CsKPdGe₂ (space group P6̄m2) was studied in HSE06 hybrid DFT (remark: without LO-TO splitting), where its highest-frequency Γ mode without LO–TO splitting equals 394 cm⁻¹.
Within MACE-MPA-0 (machine-learned potential), LaTaSe4 (space group Cmc21) (remark: without LO-TO splitting) is found to have a highest-frequency Γ mode without LO–TO splitting of 232 cm⁻¹.
Within DFT (PBEsol), MnFeGa2 (space group Fm-3m) (remark: without LO-TO splitting) is found to have a highest-frequency Γ mode without LO–TO splitting of 263 cm⁻¹.
BBr₃ (space group P6₃/m) (under an applied pressure of 3 GPa) was studied in PBEsol+D3 (remark: without LO-TO splitting), where its highest-frequency Γ mode without LO–TO splitting equals 800 cm⁻¹.